Relaxed structures from a DFT study of Sb on Al's site at the Sb core of the 90° Shockley partial in AlSb (F-43m)

They can include metastable forms and reference structures, such as a clean host or a free molecule. Learned potentials proposed many of the starting structures, and made any amorphous part.

The defect in the dipole's cell (Al287Sb289, charge -3, net moment 1 μB), relaxed in r2SCAN:
576
Lattice="21.3824 -21.4636 0.0156 23.9224 21.4636 -0.0279 0 0 17.4789" pbc="T T T"
Sb 22.248 -18.339 0.039
Al 24.744 -17.433 0.03
Sb 17.063 -14.754 0.02
Sb 24.631 -14.756 0.014
Al 19.59 -13.859 0.02
Sb 11.954 -11.215 0.016
Sb 19.561 -11.177 0.011
Al 22.089 -10.281 0.005
Sb 22.131 -7.604 0.003
Al 9.374 -6.679 0.015
Sb 9.283 -3.996 0.023
Al 34.633 -3.358 -0.004
Al 4.193 -3.123 0.024
Al 39.087 0.41 0.049
Sb 38.58 3.07 0.004
Al 41.088 4.028 0.011
Al 18.12 4.076 -0.009
Al 35.861 7.523 -0.008
Al 20.698 7.617 -0.013
Sb 20.725 10.283 -0.01
Sb 28.259 10.284 -0.016
Al 23.23 11.181 -0.016
Al 30.795 11.173 -0.018
Sb 23.2 13.853 -0.013
Sb 30.772 13.86 -0.015
Al 25.707 14.756 -0.01
Sb 25.605 17.431 -0.005
Al 20.551 18.31 -0.001
Sb 35.025 -0.753 0.117
Sb 3.843 -0.452 0.119
Sb 41.628 -0.478 0.068
Al 8.665 0.433 0.067
Al 1.31 0.462 0.07
Al 15.086 0.672 0.319
Al 12.728 0.665 1.407
Sb 37.437 -0.574 1.888
Sb 13.323 -3.906 2.02
Al 13.261 -6.615 2.117
Al 38.179 -3.159 2.103
Sb 31.281 -0.469 2.143
Al 26.439 0.46 2.144
Sb 11.932 3.175 2.055
Al 29.384 4 2.134
Al 7.065 4.084 2.147
Al 14.378 4.155 2.14
Al 9.472 7.647 2.114
Al 32.045 7.554 2.145
Sb 18.475 -18.334 2.221
Al 20.989 -17.429 2.224
Sb 20.864 -14.754 2.206
Sb 28.363 -14.718 2.169
Al 15.732 -13.925 2.205
Al 23.378 -13.856 2.198
Sb 15.741 -11.214 2.193
Sb 23.342 -11.181 2.189
Sb 30.823 -11.167 2.154
Al 10.693 -10.262 2.2
Al 18.28 -10.298 2.198
Al 25.852 -10.266 2.184
Al 33.338 -10.329 2.165
Sb 33.322 -7.688 2.167
Sb 18.329 -7.606 2.201
Sb 25.886 -7.597 2.179
Sb 10.71 -7.541 2.195
Al 35.844 -6.902 2.174
Al 20.875 -6.712 2.189
Al 28.402 -6.697 2.166
Sb 35.806 -4.289 2.173
Sb 5.504 -3.997 2.217
Sb 21.011 -4.032 2.195
Sb 28.507 -4.027 2.165
Al 15.968 -3.079 2.158
Al 23.56 -3.118 2.177
Al 31.029 -3.14 2.163
Al 8.029 -3.044 2.249
Sb 16.541 -0.458 2.249
Sb 23.879 -0.449 2.184
Al 19.036 0.431 2.209
Al 33.823 0.352 2.19
Al 42.876 0.479 2.192
Sb 34.49 2.992 2.175
Sb 4.607 3.117 2.199
Sb 19.289 3.105 2.173
Sb 26.804 3.128 2.157
Al 37.138 3.799 2.168
Al 21.797 4.021 2.176
Sb 37.125 6.549 2.183
Sb 21.921 6.698 2.171
Sb 29.485 6.692 2.155
Sb 14.446 6.797 2.164
Al 16.963 7.605 2.164
Al 24.437 7.608 2.169
Sb 16.976 10.257 2.156
Sb 24.482 10.287 2.171
Sb 32.083 10.265 2.159
Al 19.466 11.174 2.17
Al 27.003 11.192 2.171
Sb 19.429 13.842 2.171
Sb 26.983 13.874 2.179
Al 21.927 14.732 2.169
Al 29.508 14.783 2.177
Sb 21.826 17.4 2.171
Al 24.309 18.321 2.178
Sb 24.002 20.998 2.198
Al 5.126 0.463 2.287
Sb 7.726 -0.368 2.425
Sb 12.771 -0.411 3.935
Al 29.594 -10.278 4.345
Sb 14.502 -7.545 4.339
Sb 39.447 -3.997 4.331
Al 34.67 -3.278 4.345
Al 12.168 -3.01 4.263
Sb 34.988 -0.654 4.327
Sb 39.138 0.249 4.273
Al 30.141 0.459 4.343
Sb 15.544 3.11 4.304
Sb 30.604 3.117 4.348
Al 18.051 3.996 4.349
Al 25.564 4.03 4.347
Al 10.736 4.128 4.266
Sb 18.17 6.668 4.344
Sb 25.694 6.713 4.349
Sb 10.721 6.783 4.284
Al 28.233 7.613 4.341
Al 13.217 7.656 4.347
Sb 13.214 10.301 4.343
Sb 20.708 10.261 4.349
Sb 28.287 10.305 4.349
Al 15.74 11.117 4.346
Al 30.826 11.216 4.342
Sb 15.727 13.759 4.345
Al 18.174 14.78 4.337
Sb 22.249 -18.337 4.412
Al 24.75 -17.43 4.4
Sb 17.05 -14.792 4.392
Sb 24.63 -14.756 4.383
Al 19.579 -13.879 4.39
Al 27.129 -13.846 4.369
Sb 11.953 -11.224 4.381
Sb 19.555 -11.198 4.378
Sb 27.089 -11.176 4.364
Al 14.474 -10.261 4.366
Al 22.082 -10.294 4.373
Sb 22.129 -7.617 4.369
Sb 29.606 -7.619 4.351
Al 32.119 -6.762 4.351
Al 17.065 -6.677 4.383
Al 24.651 -6.698 4.362
Al 9.457 -6.558 4.384
Sb 32.163 -4.108 4.351
Sb 17.164 -3.986 4.392
Sb 24.783 -4.026 4.36
Sb 9.49 -3.823 4.395
Al 4.154 -3.132 4.393
Al 19.756 -3.122 4.377
Al 27.311 -3.112 4.35
Sb 3.785 -0.46 4.406
Sb 27.606 -0.444 4.351
Al 15.271 0.421 4.407
Al 22.676 0.449 4.394
Al 1.25 0.457 4.42
Sb 23.025 3.118 4.359
Sb 38.557 3.083 4.397
Sb 8.243 3.26 4.363
Al 33.215 3.947 4.353
Al 41.106 3.989 4.389
Sb 33.286 6.649 4.35
Al 35.849 7.513 4.36
Al 20.672 7.586 4.353
Al 23.215 11.169 4.355
Sb 23.181 13.845 4.361
Sb 30.842 13.924 4.35
Al 25.687 14.747 4.361
Sb 25.573 17.423 4.371
Al 20.576 18.282 4.365
Sb 20.124 -0.459 4.453
Sb 41.9 -0.491 4.46
Al 8.841 0.672 4.702
Al 11.196 0.658 5.786
Sb 11.912 3.175 6.433
Sb 15.736 -11.222 6.546
Sb 30.83 -11.172 6.524
Al 25.848 -10.268 6.545
Al 33.339 -10.31 6.539
Sb 33.332 -7.668 6.536
Sb 25.882 -7.596 6.547
Al 35.848 -6.856 6.536
Al 28.398 -6.696 6.536
Al 13.256 -6.614 6.543
Sb 35.83 -4.234 6.528
Sb 21.017 -4.047 6.547
Sb 28.501 -4.026 6.539
Sb 13.313 -3.903 6.537
Al 23.564 -3.128 6.548
Al 31.02 -3.136 6.533
Sb 31.314 -0.471 6.527
Al 33.892 0.297 6.532
Al 26.432 0.47 6.546
Sb 34.457 2.978 6.536
Sb 19.261 3.098 6.542
Sb 26.792 3.138 6.542
Al 14.404 4.046 6.502
Al 21.784 4.007 6.539
Al 29.355 4.029 6.535
Sb 37.114 6.541 6.543
Sb 14.434 6.714 6.516
Sb 21.914 6.689 6.536
Sb 29.474 6.715 6.537
Al 9.479 7.636 6.484
Al 16.947 7.567 6.527
Al 24.435 7.594 6.536
Al 32.026 7.593 6.53
Sb 16.976 10.222 6.523
Sb 24.478 10.274 6.536
Sb 32.074 10.293 6.534
Al 19.46 11.17 6.524
Al 27 11.173 6.536
Sb 19.423 13.843 6.515
Sb 26.973 13.853 6.539
Al 29.496 14.753 6.533
Sb 18.463 -18.344 6.623
Al 20.981 -17.439 6.6
Sb 20.858 -14.762 6.579
Sb 28.362 -14.712 6.568
Al 15.721 -13.934 6.569
Al 23.374 -13.862 6.569
Sb 23.337 -11.184 6.56
Al 10.692 -10.261 6.56
Al 18.277 -10.311 6.56
Sb 18.334 -7.623 6.551
Sb 10.708 -7.543 6.565
Al 20.877 -6.724 6.553
Sb 5.479 -4.034 6.561
Al 7.991 -3.071 6.561
Al 38.229 -3.144 6.559
Al 15.924 -3.046 6.6
Sb 23.906 -0.462 6.56
Sb 37.642 -0.522 6.606
Al 18.819 0.44 6.624
Al 4.915 0.451 6.621
Sb 4.602 3.127 6.572
Al 37.093 3.788 6.595
Al 7.069 4.092 6.574
Al 21.923 14.738 6.55
Sb 21.816 17.41 6.568
Al 24.304 18.333 6.564
Sb 24.016 21.014 6.626
Sb 7.398 -0.448 6.655
Al 42.843 0.468 6.733
Sb 16.208 -0.372 6.77
Sb 11.159 -0.435 8.295
Al 11.8 -3.037 8.624
Sb 35.126 -0.656 8.641
Al 10.746 4.111 8.63
Al 27.119 -13.81 8.74
Sb 11.95 -11.214 8.748
Sb 27.085 -11.15 8.733
Al 14.484 -10.292 8.732
Al 22.079 -10.29 8.745
Al 29.596 -10.273 8.708
Sb 14.535 -7.592 8.704
Sb 22.124 -7.611 8.744
Sb 29.611 -7.615 8.717
Al 32.123 -6.758 8.719
Al 17.088 -6.708 8.738
Al 24.651 -6.699 8.737
Sb 32.17 -4.108 8.711
Sb 39.474 -4.105 8.722
Sb 17.223 -4.029 8.732
Sb 24.78 -4.024 8.739
Al 34.663 -3.248 8.692
Al 19.791 -3.139 8.737
Al 27.312 -3.109 8.729
Sb 20.162 -0.477 8.735
Sb 27.614 -0.44 8.739
Al 22.694 0.449 8.736
Al 30.159 0.459 8.726
Sb 8.304 3.122 8.727
Sb 23.014 3.118 8.73
Sb 30.603 3.122 8.724
Sb 15.629 3.261 8.723
Al 25.555 4.027 8.734
Al 33.207 3.97 8.704
Al 18.123 4.075 8.729
Sb 18.201 6.729 8.72
Sb 25.681 6.706 8.728
Sb 33.283 6.668 8.717
Sb 10.709 6.765 8.668
Al 35.847 7.525 8.724
Al 13.214 7.619 8.698
Al 20.698 7.622 8.717
Al 28.219 7.597 8.732
Sb 13.206 10.27 8.7
Sb 20.721 10.291 8.711
Sb 28.261 10.281 8.729
Al 15.73 11.088 8.704
Al 23.231 11.18 8.722
Al 30.795 11.17 8.73
Sb 15.717 13.727 8.692
Sb 23.198 13.851 8.728
Sb 30.773 13.858 8.727
Al 18.179 14.699 8.714
Al 25.706 14.753 8.728
Sb 25.603 17.428 8.736
Al 20.538 18.32 8.747
Sb 22.258 -18.34 8.784
Al 24.75 -17.43 8.771
Sb 17.034 -14.784 8.761
Sb 24.634 -14.754 8.754
Al 19.567 -13.877 8.76
Sb 19.549 -11.192 8.751
Al 9.375 -6.679 8.753
Sb 9.285 -3.997 8.761
Al 4.192 -3.127 8.764
Sb 41.487 -0.484 8.831
Al 38.847 0.334 8.826
Al 8.671 0.432 8.806
Al 1.319 0.46 8.833
Sb 38.514 3.019 8.769
Al 41.04 3.992 8.76
Sb 3.849 -0.456 8.867
Al 15.089 0.673 9.056
Al 12.729 0.665 10.145
Al 33.889 0.391 10.706
Sb 35.832 -4.287 10.849
Sb 13.324 -3.905 10.758
Sb 11.933 3.174 10.795
Sb 20.862 -14.755 10.94
Sb 28.365 -14.715 10.908
Al 15.731 -13.911 10.946
Al 23.376 -13.855 10.934
Sb 15.741 -11.203 10.929
Sb 23.344 -11.179 10.926
Sb 30.826 -11.163 10.891
Al 10.692 -10.257 10.937
Al 18.281 -10.293 10.937
Al 25.854 -10.263 10.923
Al 33.341 -10.327 10.902
Sb 33.331 -7.683 10.901
Sb 18.329 -7.602 10.94
Sb 25.894 -7.592 10.919
Sb 10.71 -7.538 10.932
Al 35.855 -6.904 10.891
Al 20.875 -6.71 10.931
Al 28.411 -6.689 10.905
Al 13.261 -6.613 10.854
Sb 21.01 -4.03 10.938
Sb 28.522 -4.019 10.909
Al 15.967 -3.079 10.896
Al 23.557 -3.116 10.927
Al 31.048 -3.128 10.893
Sb 31.349 -0.46 10.91
Sb 23.877 -0.447 10.947
Al 26.436 0.463 10.945
Al 42.813 0.455 10.936
Sb 34.493 3.03 10.874
Sb 4.613 3.118 10.939
Sb 19.288 3.106 10.914
Sb 26.802 3.131 10.921
Al 37.139 3.856 10.928
Al 21.796 4.025 10.918
Al 29.381 4.004 10.937
Al 7.069 4.086 10.886
Al 14.378 4.153 10.879
Sb 37.117 6.587 10.918
Sb 21.918 6.703 10.906
Sb 29.484 6.696 10.919
Sb 14.446 6.794 10.905
Al 16.964 7.6 10.906
Al 24.436 7.608 10.913
Al 32.043 7.562 10.929
Al 9.473 7.65 10.852
Sb 16.978 10.25 10.901
Sb 24.481 10.287 10.911
Sb 32.082 10.271 10.916
Al 19.471 11.159 10.902
Al 27.003 11.191 10.914
Sb 19.435 13.822 10.901
Sb 26.984 13.873 10.918
Al 21.925 14.737 10.91
Al 29.51 14.781 10.919
Sb 21.818 17.407 10.915
Al 24.301 18.325 10.915
Sb 23.961 20.998 10.928
Sb 18.469 -18.341 10.954
Al 20.98 -17.43 10.956
Sb 5.506 -3.999 10.956
Al 38.263 -3.3 10.954
Al 8.032 -3.046 10.988
Sb 16.54 -0.457 10.989
Al 19.034 0.432 10.951
Al 5.14 0.464 11.027
Sb 37.842 -0.673 11.169
Sb 7.736 -0.369 11.165
Sb 35.204 -0.688 12.723
Sb 12.768 -0.412 12.674
Al 34.712 -3.31 13.024
Al 12.168 -3.011 13.003
Sb 15.542 3.108 13.044
Al 10.736 4.127 13.006
Sb 10.719 6.782 13.023
Sb 22.249 -18.336 13.141
Al 24.75 -17.427 13.135
Sb 17.065 -14.767 13.124
Sb 24.632 -14.753 13.119
Al 19.59 -13.865 13.125
Al 27.132 -13.841 13.107
Sb 11.954 -11.205 13.12
Sb 19.565 -11.185 13.116
Sb 27.096 -11.169 13.102
Al 22.091 -10.286 13.111
Al 29.602 -10.269 13.082
Al 14.478 -10.249 13.104
Sb 22.137 -7.609 13.107
Sb 29.624 -7.607 13.088
Sb 14.503 -7.535 13.078
Al 17.067 -6.671 13.122
Al 24.66 -6.692 13.102
Al 32.139 -6.74 13.082
Al 9.458 -6.56 13.125
Sb 32.182 -4.08 13.088
Sb 39.506 -4.13 13.142
Sb 17.163 -3.981 13.132
Sb 24.795 -4.02 13.099
Sb 9.491 -3.825 13.135
Al 4.155 -3.129 13.127
Al 19.755 -3.118 13.119
Al 27.325 -3.103 13.098
Sb 3.784 -0.458 13.133
Sb 27.693 -0.445 13.105
Al 15.267 0.42 13.147
Al 39.193 0.428 13.149
Al 1.248 0.456 13.134
Al 22.666 0.454 13.146
Sb 23.02 3.123 13.104
Sb 30.652 3.074 13.113
Sb 38.573 3.069 13.095
Sb 8.243 3.259 13.103
Al 33.276 3.881 13.111
Al 18.048 3.996 13.09
Al 25.561 4.034 13.104
Al 41.088 4.014 13.106
Sb 33.314 6.607 13.111
Sb 18.168 6.667 13.087
Sb 25.691 6.717 13.096
Al 35.856 7.54 13.102
Al 20.671 7.582 13.091
Al 28.229 7.619 13.097
Al 13.214 7.653 13.086
Sb 13.208 10.297 13.082
Sb 20.709 10.254 13.087
Sb 28.286 10.31 13.095
Al 15.731 11.114 13.086
Al 23.213 11.169 13.094
Al 30.826 11.219 13.095
Sb 15.718 13.756 13.081
Sb 23.182 13.844 13.097
Sb 30.842 13.925 13.096
Al 18.199 14.68 13.104
Al 25.687 14.749 13.098
Sb 25.574 17.424 13.103
Al 20.57 18.31 13.106
Sb 20.118 -0.455 13.197
Sb 41.71 -0.472 13.151
Al 30.286 0.386 13.207
Al 8.844 0.673 13.443
Al 11.197 0.658 14.528
Al 35.454 0.359 15.204
Sb 11.911 3.175 15.173
Al 14.403 4.046 15.243
Al 9.481 7.641 15.222
Sb 18.463 -18.34 15.334
Al 20.977 -17.436 15.328
Sb 20.863 -14.757 15.314
Sb 28.362 -14.708 15.307
Al 15.773 -13.873 15.304
Al 23.377 -13.859 15.307
Sb 15.76 -11.177 15.285
Sb 23.342 -11.181 15.298
Sb 30.834 -11.165 15.263
Al 10.693 -10.261 15.306
Al 18.298 -10.285 15.298
Al 25.852 -10.265 15.283
Al 33.343 -10.296 15.277
Sb 18.346 -7.603 15.29
Sb 25.892 -7.594 15.284
Sb 33.339 -7.649 15.276
Sb 10.708 -7.543 15.308
Al 35.856 -6.828 15.27
Al 20.888 -6.712 15.291
Al 28.409 -6.691 15.272
Al 13.256 -6.614 15.285
Sb 35.832 -4.188 15.262
Sb 5.478 -4.029 15.298
Sb 21.025 -4.037 15.285
Sb 28.528 -4.027 15.27
Sb 13.312 -3.903 15.278
Al 38.255 -3.163 15.292
Al 7.991 -3.07 15.3
Al 23.572 -3.121 15.284
Al 31.028 -3.056 15.262
Al 15.922 -3.046 15.34
Sb 23.924 -0.457 15.293
Sb 31.721 -0.498 15.255
Sb 38.044 -0.482 15.3
Al 26.462 0.46 15.274
Sb 34.709 2.986 15.261
Sb 4.599 3.13 15.309
Sb 19.255 3.099 15.283
Sb 26.812 3.132 15.28
Al 37.247 3.946 15.287
Al 21.776 4.011 15.281
Al 29.388 4.016 15.275
Al 7.067 4.095 15.312
Sb 37.174 6.65 15.283
Sb 14.431 6.714 15.256
Sb 21.909 6.692 15.278
Sb 29.484 6.705 15.277
Al 16.943 7.571 15.268
Al 24.428 7.599 15.276
Al 32.043 7.569 15.275
Sb 16.971 10.226 15.265
Sb 24.475 10.278 15.276
Sb 32.082 10.276 15.277
Al 19.469 11.137 15.278
Al 26.996 11.18 15.277
Sb 19.445 13.798 15.284
Sb 26.971 13.859 15.278
Al 21.928 14.74 15.285
Al 29.494 14.759 15.273
Sb 21.826 17.414 15.296
Al 24.311 18.334 15.297
Sb 24.016 21.014 15.332
Sb 7.396 -0.447 15.392
Al 18.81 0.441 15.365
Al 4.912 0.453 15.352
Al 42.846 0.458 15.364
Sb 16.201 -0.372 15.511
Sb 11.155 -0.435 17.038
Al 30.276 0.383 17.31
Al 29.592 -10.28 17.449
Sb 14.536 -7.59 17.447
Sb 32.121 -4.123 17.441
Al 27.324 -3.105 17.449
Al 11.798 -3.036 17.366
Sb 27.681 -0.446 17.444
Sb 30.654 3.069 17.433
Al 33.281 3.873 17.424
Al 10.744 4.113 17.369
Sb 33.315 6.601 17.437
Sb 10.709 6.768 17.407
Al 13.214 7.625 17.437
Sb 13.206 10.277 17.439
Al 15.726 11.109 17.442
Sb 15.709 13.753 17.438
Al 27.117 -13.814 17.48
Sb 27.082 -11.155 17.473
Al 14.488 -10.289 17.476
Sb 29.603 -7.625 17.457
Al 32.112 -6.767 17.464
Al 17.09 -6.706 17.479
Al 24.658 -6.695 17.472
Sb 39.48 -4.105 17.462
Sb 17.223 -4.027 17.472
Sb 24.79 -4.021 17.472
Al 19.792 -3.138 17.475
Sb 20.161 -0.477 17.469
Al 22.692 0.449 17.46
Sb 8.302 3.124 17.466
Sb 23.013 3.119 17.464
Sb 15.627 3.26 17.464
Al 25.554 4.027 17.456
Sb 18.198 6.73 17.46
Sb 25.679 6.707 17.461
Al 28.216 7.6 17.459
Al 18.183 14.699 17.452
